DFT results

Rh_2 on α-Al$_{2}$O$_{3}$(0001) with 15.3 μ-OH per nm² (hydroxylated surface), no chemical reaction with the support by r²SCAN+rVV10 (remark: this method missed its lab check) -> energy of the heaped or upright form less the flat-lying form -0.15 eV
4H-SiC (space group No. 186), N–H complex (N$_\text{C}$–H$_\text{i}$), 4H polytype, charge +1, spin 1/2, on the quasi-cubic site of C, about Cs symmetry, nucleus: N with 4 Si at 1.89 to 1.92 Å, part of the defect, 2.3 Å from the atom with the most spin by DD-PBE0 on HSE06 geometries (remark: this charge is never the stable one) -> ¹⁴N isotropic hyperfine coupling constant 7.54 MHz, dipolar hyperfine coupling T of ¹⁴N (A∥ = A$_{iso}$ + 2T) 1.19 MHz, ¹⁴N NQCC -0.12 MHz, Voronoi spin population of the atom 0.021 electrons